Sr2BC2N2(CN) (Cmc21, orthorhombic) by r2SCAN meta-GGA => mass per unit volume 2.92 g/cc, energy above the lowest-energy combination of other phases 477 meV per atom, cohesive energy per atom 5.61 eV atom⁻¹